According to B3LYP-D4/C-PCM, the second intermediate in the aqueous cleavage of the Si-N bond of Si(OH)3-NHSi(OH)3 (a cluster model of silicon nitride) by OH⁻ with N(CH3)4⁺ (3 further explicit waters, etchant at 1 mol/L, its parts already together, associative path; at this point: adduct) has a distance between the central Si and the leaving N of 2.064 Å. According to HSE06, a defect pair of gallium-site magnesium and a missing arsenic atom (Mg_Ga–v_As) in zinc-blende GaAs in F-43m (charge +1, spin 1/2, about C3v symmetry, nucleus: As with 4 Ga at 2.44 to 2.47 Å, 6.01 Å from the atom with the most spin, mean of 3 alike) (remark: this charge is never the stable one; not fully relaxed; the isotropic part lacks core polarization; in a test radical the isotropic part was over 25% off the all-electron value) has a Fermi contact hyperfine constant of ⁷⁵As of 8.59 MHz and a b(⁷⁵As) (anisotropic hf term, A∥ = a + 2b) of 2.79 MHz. According to RPBE on rescaled r2SCAN geometries, the interstitial-substitutional C-S pair (S on the Ru site) in Ru in P63/mmc (96-site cell, 4.73 Å separation, no common host neighbours, C with 6 Ru neighbours) (remark: not checked against measurements; the interaction reaches far, so further shells and periodic images may matter) has a binding energy E_b (positive values indicate an attractive interaction) of 0.175 eV. According to HISS, a missing oxygen atom (v_O) in rutile TiO2 (total magnetic moment 1 μB for q = +1 and 2 μB for q = 0) (remark: depends on the cell's size; the host also self-traps holes; from an extrapolated curve; such barriers missed their lab check, and real ones can be far lower) has a classical hole capture barrier at charge 0 from the configuration coordinate diagram of 1.30 eV and a hole capture barrier from Marcus theory (initial charge state 0) of 1.25 eV. At the LAK on r2SCAN geometries level, Mo-substituted rutile GeO2 (P42/mnm) ([Mo] = 1.5×10²¹ cm⁻³, 4.17% of Ge sites) (neutral dopants on a regular lattice, r2SCAN cell of the dopant-free crystal, SOC off) (remark: not checked against measurements) shows a calculated mean energy of the third-lowest majority-spin impurity band in the gap above the valence band edge of 2.83 eV, a calculated bottom of the third-lowest majority-spin impurity band in the gap (above the valence band edge) of 2.81 eV, a calculated top of the third-lowest majority-spin impurity band in the gap (above the valence band edge) of 2.85 eV, a fractional occupation of the third-lowest majority-spin gap-state band of 0.0 %, a share on Mo of the third-lowest majority-spin impurity band in the gap of 77 % and a share on Mo's neighbors of the third-lowest majority-spin impurity band in the gap of 19 %. According to transition-state theory with Eckart tunneling on PBE0-D3(BJ)//ωB97X-D3(BJ), the gas-phase silylation TaH3Cp2 + SiH4 → TaH3(SiH3)Cp + CpH (remark: not checked against measurements) has a common logarithm of the high-pressure limiting rate coefficient in cm³ molecule⁻¹ s⁻¹ at 100 °C of -42.3, a common logarithm of the high-pressure limiting rate coefficient in cm³ molecule⁻¹ s⁻¹ at 200 °C of -34.6, a common logarithm of the high-pressure limiting rate coefficient in cm³ molecule⁻¹ s⁻¹ at 300 °C of -30.1 and a common logarithm of the high-pressure limiting rate coefficient in cm³ molecule⁻¹ s⁻¹ at 400 °C of -27.5. According to RPBE//rev-vdW-DF2, the loss of one H atom from adsorbed H2O2 to the Rh(111) surface, leaving OOH* and H*, at a PF3 precoverage of 3.0 per nm² (A = 1.01 nm²) (remark: not checked against measurements; an adsorbed state may be short-lived) has a reaction energy with each species adsorbed separately of -0.03 eV. According to G0W0 from r2SCAN + r2SCAN relaxation energies, interstitial Au in zinc-blende BP in F-43m (remark: a lower state may be missing; spin-orbit coupling matters here, and is left out; less sure for a partly filled d or f shell; not converged with the cell's size; not checked against measurements) has a (0/+) thermodynamic transition level above the valence band edge of 1.53 eV. At the HSE06 level, oxygen-site carbon (C_O) in α-Al2O3 in R-3c (total magnetic moment 0 μB for q = +4 and 1 μB for q = +3) (remark: it has rearranged away from the named sites; the same atoms are lower as another defect; an unsure charge correction) shows a (3+/4+) thermodynamic transition level above the valence band edge of 1.49 eV and a (3+/4+) thermodynamic transition level below the conduction band edge of 6.62 eV. According to rev-vdW-DF2, the band of the Hf-O stretch of OH bonded to Hf (mixed with the motion of the slab's own bonds; one mode per cell) at the reacting site after the step O-HfBr3* + H2O → O-HfBr2(OH)* + HBr (earlier: HfBr4 binds at O-H and loses Br as HBr) on α-cristobalite SiO2(101) slab bearing 4.9 single silanols (≡Si-OH) per square nanometer of surface (simulation cell of 1.6 nm²) (remark: such values missed their lab check in r2SCAN+rVV10; the product may have lower forms; less sure, as it couples to atoms that were held) has a ν̃_harm of 720 cm⁻¹. According to HSE06, a defect pair of hafnium-site aluminum and hafnium-site tin (Al_Hf–Sn_Hf) in monoclinic HfO2 in P21/c (charge 0, spin 1/2, about C1 symmetry, nucleus: Al with 6 O at 1.85 to 2.11 Å, part of the defect, 2.11 Å from the atom with the most spin) (remark: a lower, rearranged state exists; the isotropic part lacks core polarization) has a ²⁷Al Fermi contact coupling A_iso of -14.8 MHz and a ²⁷Al dipolar hyperfine coupling b (A_∥ = a_iso + 2b) of 0.87 MHz. At the rev-vdW-DF2 level, Hdmap adsorbed on Al-terminated Ni2Al3(10-11) (Hdmap: 1-dimethylamino-2-propanol) shows a ΔZPE of adsorption of 0.03 eV, a net QTAIM charge on the adsorbate of -0.32 e, an adsorption-induced work function change at a coverage of one adsorbate per 1.21 nm² of -1.26 eV and a maximum harmonic vibrational wavenumber of the adsorbate of 3345 cm⁻¹. At the r2SCAN level, polar o-phase (Pca21) ZrO2 containing uncompensated O vacancies at a site concentration of 3.12% ((001) film, -2% biaxial strain, Zr32O62 supercell, uniform polarization reversal via the tetragonal phase) (remark: not checked against measurements) shows a polarisation switching barrier of 42.6 meV per formula unit, a ΔE(reversed − initial), same dopant site occupancy of 0.1 meV per formula unit and a ½ΔP on switching, c-axis component of 60.1 μC/cm2. At the r2SCAN on HSE06 geometries level, O on N's site next to Zr on Al's site in wurtzite AlN in P63mc (charge +1, spin 1/2, about Cs symmetry, nucleus: N with 4 Al at 1.90 to 2.00 Å and 1 Zr at 2.69 Å, 2.69 Å from the atom with the most spin) (remark: in a test radical the isotropic part was over 25% off the all-electron value) shows an a_iso(¹⁴N) of 3.89 MHz and a dipolar hyperfine coupling T of ¹⁴N (A∥ = A_iso + 2T) of 0.86 MHz. According to PBEsol at r2SCAN's lattice, a defect pair of nitrogen-site arsenic and nitrogen-site phosphorus (As_N–P_N) in wurtzite GaN in P63mc (charge +1, C1 symmetry, local vibrational mode: the 2nd highest of 3, in a phonon gap) (remark: its lab check passed, but had no case like this) has a ν_harm of 456 cm⁻¹. According to transition-state theory on rev-vdW-DF2//r2SCAN+rVV10, the reaction N-SiH2(SiH3)* + NH3 → N-SiH2(NH2)* + SiH4 (co-reactant's ligand exchange; following N-H* + Si3H8 → N-SiH2(SiH3)* + SiH4; the grafted Si is bonded to one NH of the surface) on β-Si3N4(0001) terminated with 6.0 NH2 and 6.0 NH groups per nm² (simulation cell of area 1.50 nm²) (remark: r2SCAN+rVV10 missed its lab check on barriers) has a decadic logarithm of the rate of passage over the barrier (s⁻¹ per empty site) starting from gas at 1 Torr and 100 °C of -10.8, a decadic logarithm of the rate of passage over the barrier (s⁻¹ per empty site) starting from gas at 1 Torr and 200 °C of -8.4, a decadic logarithm of the rate of passage over the barrier (s⁻¹ per empty site) starting from gas at 1 Torr and 300 °C of -6.7, a decadic logarithm of the rate of passage over the barrier (s⁻¹ per empty site) starting from gas at 1 Torr and 400 °C of -5.6, a log10(k/s⁻¹) from the adsorbed state at 100 °C of -3.1 and a log10(k/s⁻¹) from the adsorbed state at 200 °C of -0.1. According to DD-PBE0 on r2SCAN geometries, an interstitial Cr solute atom in hydrogenated amorphous silicon carbonitride SiCN:H (39% H) (charge state q = +3, electron chemical potential at midgap, average over the cells' most stable sites) (remark: not checked against measurements; the glass is a bond-switching model; the glass settled further in some cells) has a dissolution energy with respect to a free Cr atom of 2.72 eV. According to r2SCAN, the substitutional Ag-S pair (both on Cu sites) in Cu in Fm-3m (108 sites, pair separation 2.79 Å, site-to-site distance 2.53 Å, zero shared host neighbours) (remark: this method missed its lab check on indium's pairs in Cu and Ag) has a binding energy E_b (positive values indicate an attractive interaction) of 0.045 eV. At the r2SCAN+rVV10 level, the reaction Zr(CH3COO)2* + 2 F* → Zr vacancy + ZrF2(CH3COO)2(g) at a top Zr atom (originally bonded to 6 F; already out on the surface, 6.4 Å from its lattice site) on fluorinated (-111)-oriented slab of monoclinic ZrO2 with 18.0 × 10¹⁴ fluorine atoms per cm² (for a reconstructed variant of the surface, lateral cell area 1.33 nm²) (remark: not checked against measurements; the surface has many rebuilt forms, and lower ones may exist; the surface is metastable, as it has a lower form) shows a desorption energy of the volatile etch product of 3.80 eV. At the PBE0-D3(BJ)//ωB97X-D3(BJ) level, the gas-phase dissociative ionization e⁻ + TeCl(OSiMe3) → Te(OSiMe3)⁺ + Cl + 2 e⁻ (remark: not checked against measurements) shows a reaction threshold energy from thermochemistry at 0 K of 10.56 eV. According to DD-r2SCAN, germanium-site vanadium in rutile GeO2 (energetically preferred configuration in each charge state) (remark: not checked against measurements) has a V_rel (q = -1, E_F = VBM) of 4.6 Å³ and a relaxation volume in charge state -1 with the Fermi level at the conduction band minimum of -3.7 Å³. At the PBEsol on HSE06 geometries level, Fe on Ge's site in diamond-cubic Ge in Fd-3m (at the measured lattice, charge -2, spin 2, about D2d symmetry, nucleus: Ge with 4 Ge at 2.44 to 2.45 Å, 6.18 Å from the atom with the most spin, mean of 8 alike) (remark: another electronic state than HSE06's) shows a spin density integrated over the atom's Voronoi cell of 0.015 electrons. According to r2SCAN+rVV10//rev-vdW-DF2, cyclo[C(CH3)(SiH2)CHCHCHCH] on Si-terminated ZrSi2(021) (c < a < b) (remark: the same calculation in rev-vdW-DF2 missed its lab check) has a formation energy referenced to gas-phase CH4, SiH4 and H2 of 5.64 eV. At the r2SCAN+rVV10 level, HfO2 (polar orthorhombic, No. 29) doped with Y and V on 3.12% and 3.12% of the cation sites respectively (0 GPa, one Hf30YVO64 quasirandom supercell, spatially uniform +P to −P switching, tetragonal pathway) (remark: the tetragonal structure is distorted) shows a mean anion displacement relative to the cations of 0.535 Å and an effective charge of an anion over its travel of -1.93 e.